First-principles data

r2SCAN + T-matrix and Boltzmann transport run on AlN, substitutional Y on the Al site (Y_Al), neutral defects at 1e20 cm⁻³ (remark: this method missed its lab check) finished: mean phonon-defect scattering rate from the mass change alone (2 THz) = 0.75 ns⁻¹, mean phonon-defect scattering rate from the mass change alone (3 THz) = 5.5 ns⁻¹, mean phonon-defect scattering rate from the mass change alone (4 THz) = 33 ns⁻¹, mean phonon-defect scattering rate from the mass change alone (6 THz) = 200 ns⁻¹, mean phonon-defect scattering rate from the mass change alone (8 THz) = 60 ns⁻¹, mean phonon-defect scattering rate from the mass change alone (12 THz) = 62 ns⁻¹
LAK on r2SCAN geometries run on In-Ga-O in the amorphous phase (In:Ga at. ratio 3:1), In atom (bonded to 5 O; to 6 O without the defect; 2.45 Å from the defect) at an O vacancy (charge 0; the missing O was bonded to 3 In and 1 Ga; nearest metals Ga at 1.5 Å, In at 1.8 Å, In at 2.4 Å, In at 3.3 Å and Ga at 3.3 Å) (remark: such values missed their lab check, which had only other elements; a learned potential made the glass) finished: quadrupole coupling C_Q of ¹¹⁵In = 136 MHz